DFT results

MS-PBEl gives PtPdAgAl (No. 99) a density of states N(E) averaged over approximately E_F ± 0.4 eV of 0.262 states/eV per atom. rev-vdW-DF2 gives Al substituting for B in Sr2Pt6BSb (R-3m) (1 in 4) a density of states N(E) averaged over approximately E_F ± 0.4 eV of 0.428 states/eV per atom. rev-vdW-DF2 gives the point defect Nb(Bi) in rhombohedral Bi (No. 166) (1-in-32 replacement) a density of states N(E) averaged over approximately E_F ± 0.4 eV of 0.459 states/eV per atom. DFT (r2SCAN) predicts that Sb substituting for Sn in Zr6IrSn2 (P-62m) (1 in 6) has a density of states N(E) averaged over approximately E_F ± 0.4 eV of 0.906 states/eV per atom. DFT (r2SCAN) gives the point defect Vac(Sc)^× in Sc2MoGa5 (No. 107) (periodic cell with 32 atoms) a density of states N(E) averaged over approximately E_F ± 0.4 eV of 0.369 states/eV per atom. optB88-vdW gives the point defect Al(Zn)^× in Mg5Zn4Al4 (No. 2) (periodic cell with 26 atoms) a density of states N(E) averaged over approximately E_F ± 0.4 eV of 0.394 states/eV per atom. r²SCAN+SOC gives a neutral Pt-on-Rh antisite (site 1 of 2) in RuRh2Pt (I-4m2) (32-atom cell) a density of states N(E) averaged over approximately E_F ± 0.4 eV of 1.175 states/eV per atom. DFT-LDA gives SrCu2O3 (No. 65) a density of states N(E) averaged over approximately E_F ± 0.4 eV of 0.305 states/eV per atom.